With LDA on r2SCAN+rVV10 geometries, we obtain for (001)-oriented polar orthorhombic Hf₀.₅Zr₀.₅O₂ (space group Pca2_1) between short-circuited (110)-oriented tungsten electrodes (8 cation planes thick, ordered alloy, bcc W strained to fit the film, abrupt single-domain model, polarization counted from cubic fluorite, with Sc in place of all the outermost cations and 1/2 O removed for each outermost cation at its top interface, polarized toward the top interface) (remark: not checked against measurements; the film became distorted at an interface) a shift of the top interface's electron barrier from the stoichiometric interface's of -1.10 eV.
With binary-encounter-Bethe (BEB) theory on Hartree-Fock orbitals with an ωB97M-V threshold, we obtain for gaseous Si(CH2Ph)F3 (name: (benzyl)trifluorosilane) (remark: this method missed its lab check) a peak total electron-impact ionization cross section of 18.8 Å².